Computed values

- RbMnBr$_3$(10$\bar{1}$0) slab (space group P6$_3$/mmc), 13.2 Å film: DFT-PBE net magnetic moment μ 1.00 μB per atom
- TiVGe2Si2 (space group F222): DFT-PBEsol density of electronic states g(E) within roughly 0.4 eV on either side of the Fermi level 0.388 states/eV per atom
- BeFeNiSi, film, in (110) orientation,, about 8 Å thick: DFT-PBEsol (remark: doubtful: a missing or small moment may come from starting with too little spin, or none) density of electronic states g(E) within roughly 0.2 eV on either side of the Fermi level 0.693 states/eV per atom
- LaLuO3 (space group P3m1): DFT-PBEsol V/N 14.1 Å³/atom